* clean tungsten (110) surface, ordered monolayer of the phosphonic acid C11H25O4P (R-PO(OH)2 → RPO3H* + ½ H2, R = 11-hydroxyundecyl), coverage 3.54 molecules nm⁻², 1 per surface cell: rev-vdW-DF2 (remark: not checked against measurements) reaction energy per molecule (from the uncoated surface and the gas, negative if favourable) -3.62 eV, reaction energy per area (from the uncoated surface and the gas, negative if favourable) -12.8 eV/nm², work function of the uncoated surface 5.06 eV
* bare α-Al2O3(0001), ordered monolayer of the phosphonic acid C11H25O4P (R-PO(OH)2 → RPO3H* + H*, R = 11-hydroxyundecyl, H* on a surface anion), 3.41 molecules per nm², 2 per cell: optB88-vdW on rev-vdW-DF2 geometries (remark: not checked against measurements; protons moved, so the layer isn't quite the equation's product; includes a rearrangement of the surface) reaction energy per molecule (from the uncoated surface and the gas, negative if favourable) -4.99 eV
* clean cobalt (0001) surface, ordered monolayer of the amine C6H7N (R-NH2 → RNH2*, R = phenyl), coverage 4.76 molecules nm⁻², 2 per surface cell: BEEF-vdW on rev-vdW-DF2 geometries (remark: not checked against measurements) reaction energy per molecule (from the uncoated surface and the gas, negative if favourable) -0.27 eV, work function of the uncoated surface 5.14 eV
* clean ruthenium (0001) surface, ordered monolayer of the thiol C4H10S (R-SH → RS* + ½ H2, R = butyl), coverage 3.97 molecules nm⁻², 1 per surface cell: r2SCAN+rVV10 on rev-vdW-DF2 geometries (remark: not checked against measurements) reaction energy per molecule (from the uncoated surface and the gas, negative if favourable) -2.57 eV, work function of the uncoated surface 5.17 eV